[ωB97M-V//r2SCAN+rVV10] LaCl3(10-10), reaction La* + 3 Cl* + Htfac(g) → La vacancy + LaCl2(tfac)(g) + HCl(g) (tfac = trifluoroacetylacetonate) at a top La atom (originally bonded to 8 Cl), 1.96 nm² cell (remark: r2SCAN+rVV10 missed its lab check on which materials etch): ΔE_rxn per atom removed (overall reaction) = 4.76 eV
[ωB97M-V//r2SCAN+rVV10] α-AlF3(11-20) surface, reaction Al* + 3 F* + 2 NH3(g) → Al vacancy + AlF3(NH3)2(g) at a top Al atom (originally bonded to 5 F), surface unit cell of 1.39 nm² (remark: not checked against measurements): ΔE_rxn per atom removed (overall reaction) = 1.34 eV
[RPBE//r2SCAN+rVV10] periodic bulk crystal of MgF2 [P42/mnm], etch reaction MgF2(s) + 2 PEt3(g) → MgF2(PEt3)2(g) (remark: only r2SCAN+rVV10 has a lab check's verdict): ΔE_rxn per atom removed (overall reaction) = 1.66 eV
[RPBE//r2SCAN+rVV10] fluorinated (-111) facet of m-HfO2 carrying 18.3 F per square nanometre, reaction Hf* + 4 F* + CH3COOH(g) → Hf vacancy + HfF3(CH3COO)(g) + HF(g) at a top Hf atom (originally bonded to 6 F; already out on the surface, 6.3 Å from its lattice site), restructured surface, 1.31 nm² supercell (remark: r2SCAN+rVV10 missed its lab check on which materials etch; the surface has many rebuilt forms, and lower ones may exist; the surface is metastable, as it has a lower form): ΔE_rxn per atom removed (overall reaction) = 1.20 eV
[rev-vdW-DF2//r2SCAN+rVV10] HfF4(100) plus one HfF4 unit, reaction Hf* + 4 F* + 3 HCOOH(g) → HfF(HCOO)3(g) + 3 HF(g) at the added Hf atom (originally bonded to 6 F), surface unit cell of 1.52 nm² (remark: r2SCAN+rVV10 missed its lab check on which materials etch): ΔE_rxn per atom removed (overall reaction) = 2.01 eV
[ωB97M-V//r2SCAN+rVV10] CuCl(110), reaction Cu* + Cl* + CH4(g) → Cu vacancy + Cu(CH3)(g) + HCl(g) at a top Cu atom (originally bonded to 3 Cl), 1.60 nm² cell (remark: r2SCAN+rVV10 missed its lab check on which materials etch; the whole slab distorted, so it may not be the real surface): ΔE_rxn per atom removed (overall reaction) = 4.30 eV
[r2SCAN+rVV10] chlorinated monoclinic HfO2(-111), with 9.2 Cl per nm², reaction Hf* + 4 Cl* + 3 Htfac(g) → Hf vacancy + HfCl(tfac)3(g) + 3 HCl(g) (tfac = trifluoroacetylacetonate) at a top Hf atom (originally bonded to 4 O and 3 Cl), 1.31 nm² cell (remark: this method missed its lab check on which materials etch; includes the strain of a crowded layer; may include a rearrangement of the surface): ΔE_rxn per atom removed (overall reaction) = 0.55 eV
[RPBE//r2SCAN+rVV10] rutile SnO2(110) fluorinated to a coverage of 9.3 F atoms/nm², reaction Sn* + 4 F* + 3 Ga(NMe2)3(g) → Sn vacancy + SnF(NMe2)3(g) + 3 GaF(NMe2)2(g) at a top Sn atom (originally bonded to 5 O and 1 F), surface unit cell of 1.29 nm² (remark: r2SCAN+rVV10 missed its lab check on which materials etch; sensitive to the slab's thickness): ΔE_rxn per atom removed (overall reaction) = 1.85 eV
[r2SCAN+rVV10] β-ZrF4(100) + 1 ZrF4 unit, reaction Zr* + 4 F* + 4 NH3(g) → Zr(NH2)4(g) + 4 HF(g) at the added Zr atom (originally bonded to 6 F), surface unit cell of 1.54 nm² (remark: this method missed its lab check on which materials etch): ΔE_rxn per atom removed (overall reaction) = 7.33 eV
[HSE06-D3(BJ)//r2SCAN+rVV10] LaF3(0001), reaction La* + 3 F* + 2 Hdmae(g) → La vacancy + LaF(dmae)2(g) + 2 HF(g) (dmae = 2-dimethylaminoethoxide) at a top La atom (originally bonded to 9 F), 1.33 nm² cell (remark: r2SCAN+rVV10 missed its lab check on which materials etch): ΔE_rxn per atom removed (overall reaction) = 6.09 eV
[HSE06-D3(BJ)//r2SCAN+rVV10] pristine hexagonal La2O3(0001), reaction La* + 3 HCl(g) + PMe3(g) → La vacancy holding 3 H + LaCl3(PMe3)(g) at a top La atom (originally bonded to 6 O), surface unit cell of 1.20 nm² (remark: not checked against measurements): ΔE_rxn per atom removed (overall reaction) = -2.31 eV
[ωB97M-V//r2SCAN+rVV10] periodic bulk crystal of ZnCl2 [Pna21], etch reaction ZnCl2(s) + Htfac(g) → ZnCl(tfac)(g) + HCl(g) (tfac = trifluoroacetylacetonate) (remark: only r2SCAN+rVV10 has a lab check's verdict): ΔE_rxn per atom removed (overall reaction) = 1.67 eV
[rev-vdW-DF2//r2SCAN+rVV10] fivefold site of CrF3(01-12), reaction Cr* + 3 F* + 2 Al(CH3)3(g) → Cr vacancy + CrF(CH3)2(g) + 2 AlF(CH3)2(g) at a top Cr atom (originally bonded to 5 F), surface unit cell of 1.27 nm² (remark: r2SCAN+rVV10 missed its lab check on which materials etch; includes a rearrangement of the surface; its electronic state is in doubt): ΔE_rxn per atom removed (overall reaction) = 3.75 eV
[rev-vdW-DF2//r2SCAN+rVV10] periodic bulk crystal of FeCl2 [C2/m], etch reaction FeCl2(s) + TMEDA(g) → FeCl2(TMEDA)(g) (TMEDA = tetramethylethylenediamine) (remark: only r2SCAN+rVV10 has a lab check's verdict): ΔE_rxn per atom removed (overall reaction) = -0.16 eV
[HSE06-D3(BJ)//r2SCAN+rVV10] CoO (100) surface, no adsorbates, reaction Co* + 2 HCl(g) + NH3(g) → Co vacancy holding 2 H + CoCl2(NH3)(g) at a top Co atom (originally bonded to 5 O), surface unit cell of 1.42 nm² (remark: not checked against measurements; a structure isn't fully relaxed): ΔE_rxn per atom removed (overall reaction) = -0.92 eV
[RPBE//r2SCAN+rVV10] surface-fluorinated bixbyite Y2O3(111) (F coverage: 3.1 atoms/nm²), reaction Y* + 3 F* + TMEDA(g) → Y vacancy + YF3(TMEDA)(g) (TMEDA = tetramethylethylenediamine) at a top Y atom (originally bonded to 3 O and 3 F), surface unit cell of 1.94 nm² (remark: not checked against measurements): ΔE_rxn per atom removed (overall reaction) = 4.59 eV
[HSE06-D3(BJ)//r2SCAN+rVV10] bulk BaF2 [Fm-3m], etch reaction BaF2(s) + 2 PMe3(g) → BaF2(PMe3)2(g) (remark: only r2SCAN+rVV10 has a lab check's verdict): ΔE_rxn per atom removed (overall reaction) = 2.79 eV
[rev-vdW-DF2//r2SCAN+rVV10] CoCl2(10-14), reaction Co* + 2 Cl* + N2H4(g) → Co vacancy + CoCl2(N2H4)(g) at a top Co atom (originally bonded to 5 Cl), 1.49 nm² cell (remark: not checked against measurements): ΔE_rxn per atom removed (overall reaction) = 0.92 eV
[HSE06-D3(BJ)//r2SCAN+rVV10] GaF3(01-12) with one added GaF3 unit, reaction Ga* + 3 F* + C2H6(g) → GaF2(C2H5)(g) + HF(g) at the added Ga atom (originally bonded to 6 F), 2.01 nm² cell (remark: r2SCAN+rVV10 missed its lab check on which materials etch): ΔE_rxn per atom removed (overall reaction) = 2.99 eV
[r2SCAN+rVV10] (110)-oriented CoF2 surface, reaction Co* + 2 F* + Al(CH3)3(g) → Co vacancy + CoF(CH3)(g) + AlF(CH3)2(g) at a top Co atom (originally bonded to 5 F), surface unit cell of 1.25 nm² (remark: this method missed its lab check on which materials etch): ΔE_rxn per atom removed (overall reaction) = 3.73 eV
[RPBE//r2SCAN+rVV10] (10-14)-oriented MnCl2 surface, reaction Mn* + 2 Cl* + HBr(g) → Mn vacancy + MnClBr(g) + HCl(g) at a top Mn atom (originally bonded to 5 Cl), surface unit cell of 1.58 nm² (remark: r2SCAN+rVV10 missed its lab check on which materials etch): ΔE_rxn per atom removed (overall reaction) = 0.96 eV
[RPBE//r2SCAN+rVV10] bulk SnF4 [I4/mmm], etch reaction SnF4(s) + 4 HNMe2(g) → Sn(NMe2)4(g) + 4 HF(g) (remark: only r2SCAN+rVV10 has a lab check's verdict): ΔE_rxn per atom removed (overall reaction) = 3.24 eV
[rev-vdW-DF2//r2SCAN+rVV10] periodic bulk crystal of CaO [Fm-3m], etch reaction CaO(s) + 2 HCl(g) + NH3(g) → CaCl2(NH3)(g) + H2O(g) (remark: only r2SCAN+rVV10 has a lab check's verdict): ΔE_rxn per atom removed (overall reaction) = -0.11 eV
[r2SCAN+rVV10] α-PdCl2(110) surface, reaction Pd* + 2 Cl* + en(g) → Pd vacancy + PdCl2(en)(g) (en = ethylenediamine) at a top Pd atom (originally bonded to 4 Cl), surface unit cell of 1.55 nm² (remark: not checked against measurements): ΔE_rxn per atom removed (overall reaction) = 2.09 eV
[ωB97M-V//r2SCAN+rVV10] bulk NiF2 [P42/mnm], etch reaction NiF2(s) + 2 HNMe2(g) → Ni(NMe2)2(g) + 2 HF(g) (remark: only r2SCAN+rVV10 has a lab check's verdict; its electronic state is in doubt): ΔE_rxn per atom removed (overall reaction) = 4.55 eV
[HSE06-D3(BJ)//r2SCAN+rVV10] (001)-oriented CuCl2 surface, reaction Cu* + 2 Cl* + Hacnac(g) → Cu vacancy + CuCl(acnac)(g) + HCl(g) (acnac = 4-iminopent-2-en-2-olate) at a top Cu atom (originally bonded to 4 Cl), surface unit cell of 1.67 nm² (remark: r2SCAN+rVV10 missed its lab check on which materials etch; a lower magnetic state may exist; its electronic state is in doubt): ΔE_rxn per atom removed (overall reaction) = 3.16 eV
[rev-vdW-DF2//r2SCAN+rVV10] (010)-oriented YF3 surface, reaction Y* + 3 F* + SiBr4(g) → Y vacancy + YF2Br(g) + SiFBr3(g) at a top Y atom (originally bonded to 8 F), surface unit cell of 1.66 nm² (remark: r2SCAN+rVV10 missed its lab check on which materials etch): ΔE_rxn per atom removed (overall reaction) = 5.15 eV
[ωB97M-V//r2SCAN+rVV10] fivefold site of ScF3(100), reaction Sc* + 3 F* + 3 Hacnac(g) → Sc vacancy + Sc(acnac)3(g) + 3 HF(g) (acnac = 4-iminopent-2-en-2-olate) at a top Sc atom (originally bonded to 5 F), surface unit cell of 1.62 nm² (remark: r2SCAN+rVV10 missed its lab check on which materials etch; includes a rearrangement of the surface; the vacancy's form may be peculiar to r2SCAN+rVV10): ΔE_rxn per atom removed (overall reaction) = 4.92 eV
[rev-vdW-DF2//r2SCAN+rVV10] amorphous form of HfOF2, reaction Hf* + 4 F* + 3 Ga(NMe2)3(g) → Hf vacancy + HfF(NMe2)3(g) + 3 GaF(NMe2)2(g) at a top Hf atom (originally bonded to 6 F), surface unit cell of 1.39 nm² (remark: r2SCAN+rVV10 missed its lab check on which materials etch; one site of one small amorphous model): ΔE_rxn per atom removed (overall reaction) = 3.48 eV
[rev-vdW-DF2//r2SCAN+rVV10] surface-fluorinated bixbyite In2O3(111) (F coverage: 3.4 atoms/nm²), reaction In* + 3 F* + iPrOH(g) → In vacancy + InF2(OiPr)(g) + HF(g) at a top In atom (originally bonded to 3 O and 3 F), surface unit cell of 1.78 nm² (remark: r2SCAN+rVV10 missed its lab check on which materials etch): ΔE_rxn per atom removed (overall reaction) = 5.65 eV
[rev-vdW-DF2//r2SCAN+rVV10] (110)-oriented ZnF2 surface, reaction Zn* + 2 F* + 2 CH3CN(g) → Zn vacancy + ZnF2(CH3CN)2(g) at a top Zn atom (originally bonded to 5 F), surface unit cell of 1.65 nm² (remark: not checked against measurements): ΔE_rxn per atom removed (overall reaction) = 2.15 eV
[r2SCAN+rVV10] bulk MgCl2 [R-3m], etch reaction MgCl2(s) + 2 Htfac(g) → Mg(tfac)2(g) + 2 HCl(g) (tfac = trifluoroacetylacetonate): ΔE_rxn per atom removed (overall reaction) = 1.43 eV